First-principles data

1. rutile SnO2 [P42/mnm], +3% uniaxial strain along [001], other dimensions held: DFT (LDA) strain energy E_s 12.96 meV atom⁻¹, longitudinal stress in uniaxial tension (+) or compression (−) 11.40 GPa
2. PbSbAsO6 [P-31c], +2.4% biaxial strain in the (0001) plane, other dimensions held: DFT (LDA) harmonic average of the effective mass of holes over crystal directions 0.660 m₀, strain energy E_s 17.18 meV atom⁻¹, mean in-plane normal stress in the tension-positive convention 8.180 GPa